At the DFT-LDA level, C5H12Cl2N4OZn (P-1) (at 3 GPa) shows an average electron effective mass of 2.29 m0.
According to r2SCAN+rVV10, GeSb4S7 (P-3m1) has an a-axis lattice constant of 3.875 Å, a lattice parameter c of 21.66 Å, a mass per unit volume of 4.622 g/cm3, a mean nearest-neighbour (NN) spacing of 2.687 Å, a shortest bond length from S to its first coordination sphere of 2.654 Å and a longest S–X distance (X = first-shell neighbor) of 2.888 Å.
At the PET-MAD-S 1.6 (machine-learned potential) level, AgAuV6 (Pm-3) shows a Hill shear modulus of 51.03 GPa, a Young's modulus (Voigt–Reuss–Hill average) of 139.3 GPa, a c11 of 295.3 GPa, a c12 of 111.1 GPa, a c44 of 33.61 GPa and a Poisson's ratio (Voigt–Reuss–Hill average) of 0.365.
According to HSE, Ca5MgSTe5 (Cm) has a volume of 30 Å^3/atom.
At the PBEsol+DMFT level, Fe7Ni (Pmmm) (-1.5% biaxial strain in the (001) plane) shows a maximum PM-phase persistent d-shell moment of 2.148 μB and a largest equal-time local magnetic moment of any d shell of 2.530 μB.
According to GGA-PBEsol, Mg5SSe4 (Immm) has an incompressibility of 68 GPa.
At the HSE level, V3Se2Te4 (P-6m2) shows a total magnetic moment per atom of 0.3 μ_B/atom.
According to HSE, PbSeTeZn (Cc) (fixed CdZnSeTe cell) has a calculated band gap of 0.9 eV.